We ran r2SCAN meta-GGA on tetragonal Ta<sub>2</sub>NbRh<sub>9</sub> (space group P4/mmm) and found that its colour CIELAB (L*) is 83, its colour CIELAB (a*) is 3, its colour CIELAB (b*) is 0.00 and its colour CIELAB (C*) is 3. When orthorhombic SrRh<sub>6</sub>Sn<sub>6</sub> (space group Immm) is calculated with r2SCAN meta-GGA, the interband ε2 (0.5 eV) is 35, the interband ε2 (0.75 eV) is 20, the interband ε2 (1 eV) is 17, the interband ε2 (1.25 eV) is 20, the interband ε2 (1.5 eV) is 23 and the interband ε2 (2 eV) is 16. We ran r2SCAN meta-GGA on monoclinic Ca<sub>2</sub>CuAg (space group P2<sub>1</sub>/m) and found that its nearest neighbours (Cu–Ag) is 2.64 Å and its nearest neighbours (Ca–Ag) is 3.09 Å. When tetragonal SrAg<sub>6</sub>Zn<sub>2</sub> (space group P4/mmm) is calculated with r2SCAN meta-GGA, the reflectance (450 nm) is 80 %, the reflectance (550 nm) is 84 %, the reflectance (633 nm) is 84 % and the reflectance (650 nm) is 84 %.